{"compound": "tetragonal BaO2(001) with a cubic LiBr(100) overlayer, fit 2", "method": "r2SCAN+rVV10", "work of separation [J/m²]": 0.331, "shortest distance across [Å]": 1.89, "interface dipole [eV]": 0.671}
{"compound": "F-43m ZnTe(100) on Fd-3m Si(100)", "method": "r2SCAN+rVV10", "shortest distance across [Å]": 2.32, "interface dipole [eV]": -0.671}
{"compound": "R-3c LaAlO3(01-12) on I41/amd TiO2(112), fit 2", "method": "r2SCAN+rVV10", "shortest distance across [Å]": 1.76}
{"compound": "C9 Rb1", "space_group": "P6/mmm", "method": "r²SCAN", "formation energy [eV/atom]": -0.04}
{"compound": "Ti3InB4", "space_group": "P-6m2", "method": "r²SCAN", "shear modulus [GPa]": 158, "Young's modulus [GPa]": 369}
{"compound": "B6 Cr5", "space_group": "Cmmm", "system": "(1 1 1) surface plane", "method": "r²SCAN", "surface energy [J/m2]": 2.61}
{"compound": "Be2 F8 Hf1", "space_group": "I41/acd", "method": "r²SCAN", "formation energy [eV/atom]": -3.72}
{"compound": "Ga9 Hf2 Y1", "space_group": "P4/mmm", "method": "r²SCAN", "formation energy [eV/atom]": -0.43}
{"compound": "cubic KCl(100)/tetragonal Rb2CaH4(001) stack", "method": "r2SCAN+rVV10 with HSE06 band edges", "valence offset (film less substrate) [eV]": -1.79, "conduction offset (film less substrate) [eV]": 0.379}
{"compound": "ZnxCd1−xTe (x = 0.0625)/ZnxMg1−xTe (x = 0.25) heterojunction, strained to Zn0.1875Cd0.8125Te (001)", "method": "HSE06+SOC", "electron barrier from the first layer into the second [eV]": 0.752, "hole barrier from the first layer into the second [eV]": 0.514, "calculated first layer's gap [eV]": 1.28, "calculated second layer's gap [eV]": 2.55}
{"compound": "tetragonal LuVO4(100) with a zircon-type GdVO4(100) overlayer", "method": "r2SCAN+rVV10", "work of separation [J/m²]": 1.64, "shortest distance across [Å]": 2.24, "interface dipole [eV]": -0.178}
{"compound": "orthorhombic Pd2B(101) on a hexagonal AlN(11-20) substrate", "method": "r2SCAN+rVV10 with HSE06 band edges", "remark": "this method failed a lab check: a barrier's change between two metals on one substrate", "electron barrier [eV]": 3.11, "hole barrier [eV]": 2.53}
{"compound": "cubic BeS(111)A with a cubic Fe(111) overlayer, fit 3", "method": "r2SCAN+rVV10", "shortest distance across [Å]": 2.21, "interface dipole [eV]": 0.197}
{"compound": "cubic CdTe(100) with a cubic CaTe(100) overlayer, fit 2", "method": "r2SCAN+rVV10", "work of separation [J/m²]": 0.674, "shortest distance across [Å]": 3.12, "interface dipole [eV]": -0.859}
{"compound": "cubic MgS(100)/tetragonal SrO2(001) stack", "method": "r2SCAN+rVV10 with HSE06 band edges", "valence offset (film less substrate) [eV]": 1.22, "conduction offset (film less substrate) [eV]": 0.353}
{"compound": "Hf7 O16 Zr1", "space_group": "P-42m", "method": "G0W0 with spin-orbit coupling", "calculated band gap [eV]": 6.71}